DFT results

Calculations on 2H-GeSi (carriers: holes, level: full, length: 16, thickness: 5, oxide: 1, gates: 2, supply: 0.7, off: -8) with PBEsol, with HSE06's band energies (remark: with a gap too narrow to bar tunnelling) yield an inverse subthreshold slope of the p-channel FET of 68 mV per decade and a p-channel DIBL coefficient of 43 mV/V.